Simulation summary

Mg3BeSTe3 (R3m) by DFT (r2SCAN) => formation energy -0.99 eV atom⁻¹
Cu2CoIrS4 (Pm) by PET-OMat-S (machine-learned potential) => formation energy -0.29 eV atom⁻¹
K₄CdP₂ (#166) by PET-OMat-S (machine-learned potential) => formation energy -0.37 eV atom⁻¹
As₄O₇ (#2) by rVV10 => formation energy -1.19 eV atom⁻¹
Mg₂Ge (#189) by vdW-DF2 => formation energy -0.18 eV atom⁻¹; vs measured: Mg2Ge (CaF2 type (C1), Fm-3m): formation enthalpy -115 kJ/mol (298 K)
BaCa₃Pd (#107) by DFT-PBEsol => formation energy -0.28 eV atom⁻¹
Cs2SI3ClBr2 (Fmm2) by DFT (r2SCAN) => formation energy -1.00 eV atom⁻¹
Sr₄MgAg (#123) by r2SCAN+SOC => formation energy -0.09 eV atom⁻¹